DFT results

B2PV5 [I4/mcm, no. 140] / DFT (r2SCAN) / cell parameter a: 5.706 Å / unit-cell edge length c: 10.55 Å
RbLiPbCl6 [P312], neutral Cl interstitial, 27-atom cell, from the pure elements / vdW-DF2 (remark: doubtful: it includes the strain energy of another functional's geometry) / energy of formation: 0.00 eV
intermetallic Hf2RuAl3 [R-3m, no. 166], neutral V_Al, supercell of 24 atoms / DFT (r2SCAN) / DOS within ~0.4 eV of E_F: 0.767 states/eV per atom
intermetallic MgLa3Ag4 [P4/mmm, no. 123] / rMS-RPBEl / DOS within ~0.4 eV of E_F: 0.860 states/eV per atom
CCrNTi [P4mm, no. 99], (100)-oriented surface, 10.3 Å slab / DFT (PBEsol) / E_surf: 2.69 J/m²
ordered ZrSe1.5Te0.5 [Cm, no. 8], ultrathin sheet, 2-layer slab / TASK (remark: doubtful) / electron affinity (EA): 4.76 eV
Sr3Sn2GeF18 [R32] / BLYP+D3(BJ) / electron band mass: 0.76 mₑ
RbCrI3 [C2/m], (100) surface, 13.6 Å film / PET-OMat-S (machine-learned potential) / E_surf: 0.05 J/m²
AsBaHMg [P3m1, no. 156], (11-20)-oriented surface, 6.8 Å slab / DFT (r2SCAN) / E_vac − E_VBM: 4.14 eV
SrCaHf2O6 [Imm2], neutral O interstitial, 30-atom cell, from the pure elements / DFT (PBEsol) / energy of formation: 0.72 eV
intermetallic La3In2 [Immm, no. 71], (010)-oriented surface, 7.4 Å slab / DFT (r2SCAN) / electron work function: 3.97 eV
V2Se3 (vanadium selenide) [Cm, no. 8] / DFT (PBEsol) (remark: without LO-TO splitting) / maximum zone-center phonon frequency (no LO-TO splitting): 343 cm^-1
intermetallic SrZrPd2 [P4/mmm, no. 123], (110)-oriented surface, 4.8 Å slab / r2SCAN+SOC / electron work function: 2.85 eV
Li2InAlSe4 [I-42m], Ti substituting for In, 1 in 4 / DFT (r2SCAN) / energy of substitution: -0.71 eV
SrAgCuGe2 (strontium silver copper germanide) [I-4m2, no. 119] / DFT (PBEsol) / DOS within ~0.4 eV of E_F: 0.325 states/eV per atom
Cr4TiSe8 (chromium titanium selenide) [P-3m1, no. 164], As_Se (4-fold site), 1-in-16 replacement / DFT (r2SCAN) / cell parameter a: 7.229 Å / unit-cell edge length c: 5.921 Å / average bond length at the dopant site (4 nearest neighbors): 2.550 Å / relative change in volume per atom: -0.913 %
ordered Ga2Si0.5Ge0.5Te [I-4, no. 82] / hybrid DFT (HSE06) (remark: doubtful) / electron band mass: 0.16 mₑ
NbV4Mn5 [P4/mmm], (101) surface, 11.3 Å film / HSEsol / electron work function: 3.95 eV
LiLa2FeO6 (lithium lanthanum iron oxide) [R-3, no. 148], Ag_Li, 1-in-4 replacement / BEEF-vdW (remark: not the ground state) / energy of substitution: 4.34 eV
CuO [P42/mmc], As substituting for Cu, 1 in 16 / LDA+U+SOC / DOS within ~0.4 eV of E_F: 0.537 states/eV per atom
Mg2RuH6 (magnesium ruthenium hydride) [Fm-3m, no. 225] / DFT (r2SCAN) / theoretical band gap: 3.51 eV
Ca2ZnCdP2 [P2/m] / hybrid DFT (HSE06) / theoretical band gap: 1.41 eV
Br5ClRb2Sn [I4mm, no. 107] / hybrid DFT (HSE06) / mean atomic volume: 35.2 Å3/atom
ordered In0.6Al0.4P0.6Sb0.4 [Cm, no. 8], neutral P_Al (next to 4 Sb), supercell of 30 atoms / hybrid DFT (HSE06) / theoretical maximum bandgap in the neighbourhood of the Fermi energy: 0.435 eV / theoretical highest occupied to lowest unoccupied eigenvalue gap: 0.435 eV